Computed values

compound & symmetry & system & functional & remark & result \\
\hline
GeSi$_{2}$C$_{2}$Sn & P3m1 & shear strain of +5.4% between the [1$\bar{1}$00] and [11$\bar{2}$0] directions & DFT (PBEsol) & - & density of states within about 0.2 eV of the Fermi level 0.160 states/eV per atom; Drude plasma energy (mean over directions) 3.383 eV; resistivity times mean free path, ρλ (mean over directions) 29.04 10⁻¹⁶ Ω m²; energy relative to the unstrained cell 8.004 meV/atom; shear stress 3.451 GPa \\
Al$_{4}$N$_{3}$P & P3m1 & under 6 GPa pressure & DFT (PBEsol) & - & density of states within about 0.2 eV of the Fermi level 0.098 states/eV per atom \\
MnNi$_{5}$ & P4/mmm & - & MACE-MPA-0 (machine-learned potential) & not the ground state & formation energy -0.01 eV/atom \\
Ga3AlP4 & P3m1 & on the lattice of Ga3AlAs4 & DFT-LDA & - & computed smallest direct gap 0.944 eV \\